compound, space group, case, method, remark, result
GaAlAs2 (P-4m2) at a substitutional Si doping level of 1.4×10²¹/cm³ (6.25% of As positions), -, "ordered alloy, periodically repeated neutral dopants, lattice constants fixed at the undoped r2SCAN values, no SOC", HSE06 on r2SCAN geometries, not checked against measurements, no. of itinerant holes per dopant atom 1; theoretical host bandgap before doping 1.824 eV
"single W atom adsorbed at an A-type, square-microfaceted step of Zn(0001)", -, -, r2SCAN+rVV10, "this method missed its lab check on metal adatoms; probably depends on the cell's size; one such structure, met by chance", "E_ads relative to the isolated atom, incorporated or surface-restructured configuration -5.867 eV"
"distorted, bare (100) slab of cubic TaN", -, "O atom (bonded to H and C, and to Ta of the surface) of intact adsorbed EtCOOH, θ = 0.65 nm⁻²", RPBE ΔSCF on r2SCAN+rVV10 geometries, "its lab check passed, but had no case like this; the thin slab distorts; the surface is metastable, as it has a lower form; the slab is probably too thin, so it may be 0.4 eV off; at best metastable, as a reacted form is lower", "O 1s binding energy (referenced to the Fermi level, calibrated to one measured line) 533.61 eV"
HfZrO4, Pc, "La on Hf's site next to Mg on Hf's site, an ordered alloy, in its lowest form at each charge", HSE06, the pair may not be bound; its two charges lie on unlike sites or axes; not checked against measurements, "defect level E(-1/-3) − Ev, hydrostatic strain with ΔV/V₀ = -1.5% 1.782 eV; defect level E(-1/-3) − Ev, hydrostatic strain with ΔV/V₀ = +1.5% 1.704 eV; ε(-1/-3) − E_VBM at -2% biaxial (001) strain 1.863 eV; ε(-1/-3) − E_VBM at +2% biaxial (001) strain 1.645 eV; (-1/-3) charge transition level above the VBM at -1% strain under uniaxial stress along [100] 1.762 eV; (-1/-3) charge transition level above the VBM at +1% strain under uniaxial stress along [100] 1.714 eV"
adsorbed CO on Al/Cu-terminated θ-CuAl2(101), -, slab cell with a surface area of 1.41 nm², rev-vdW-DF2, "not checked against measurements; the surface itself rearranges; at best metastable in rev-vdW-DF2; a forced packing, past saturation", "average binding energy per adsorbate at 17.1 per nm², with negative meaning bound -0.41 eV"
monoclinic HfO2, P21/c, "interstitial Fe, net spin 3 μB at charge +3 and 4 μB at charge +2", DD-r2SCAN + one-dimensional multiphonon theory with HSE06 coupling, "a lower electronic state was found; the host also self-traps holes; the repulsion is overstated; such values missed their lab check badly, and real capture can be far faster", "σp (direct multiphonon, 300 K, q = +2) 4.6e-21 cm²"
adsorbed N2H4 on Me-amd-precovered (2.5 nm⁻²) Rh(111), -, "1.57 nm² cell, Me-amd: N,N'-dimethylacetamidinate", optB88-vdW//rev-vdW-DF2, the same calculation in rev-vdW-DF2 missed its lab check on clean surfaces, adsorption energy (negative values indicate binding) -1.34 eV
amorphous In-Zn oxide (In:Zn = 2:1), -, "O atom (bonded to 3 In; 1.58 Å from the defect) at interstitial H (charge -1; as a hydroxyl; nearest metals In at 2.5 Å, Zn at 2.5 Å, In at 2.6 Å, In at 2.7 Å and In at 3.0 Å)", HSE06 on r2SCAN geometries, "such values missed their lab check; a learned potential made the glass; it may ionize in a larger cell; metals trap two of the electrons, and in HSE06 such forms are almost never as stable as charge +1", oxygen-17 quadrupolar coupling C_Q 4.81 MHz
amorphous In-Ga-Zn oxide (In:Ga:Zn = 5:1:6), -, "O atom (bonded to 1 Ga and 3 Zn; 3.68 Å from the defect) at an O vacancy (charge 0; the missing O was bonded to 2 In and 2 Zn; nearest metals In at 1.8 Å, In at 1.9 Å, Zn at 2.0 Å, Zn at 2.6 Å and Ga at 3.7 Å)", r2SCAN, such values missed their lab check; a learned potential made the glass, oxygen-17 quadrupolar coupling C_Q -1.81 MHz; η (EFG) 0.21
parallel bilayer of CdI2-type PbBr2 sliding from AbC AbC to AbC BcA stacking, -, "stacking notation starts at the bottom, capitals mark anions", LDA, not checked against measurements, "lattice const. (fixed to the 1L value) 4.282 Å; Eb for sliding from AbC AbC stacking 22.09 meV per unit cell; areal energy barrier to sliding, leaving the AbC AbC stacking configuration 1.391 meV/Å^2; Eb for sliding from AbC BcA stacking 19.65 meV per unit cell; ideal interlayer shear strength for sliding from AbC AbC stacking 297 MPa"
clean Ir(100) surface after uptake of 27.2 O atoms/nm², -, "reaction O(g) → O(surface), 1.18 nm² slab cell", r2SCAN+rVV10, "this method missed its lab check; a rebuilt layer, which a real surface needn't reach", "coverage-averaged reaction energy, 0 → this coverage -4.20 eV"
(CH3)_Se in free-standing monolayer 2H-MoSe2, -, -, r2SCAN+rVV10, "the same atoms are lower as another defect; a lower bound, as the guest's own compounds aren't counted; not checked against measurements", "E_form (neutral), Mo-rich, C from graphite and H from H2(g) 1.76 eV; E_form (neutral), Se-rich, C from graphite and H from H2(g) 2.79 eV"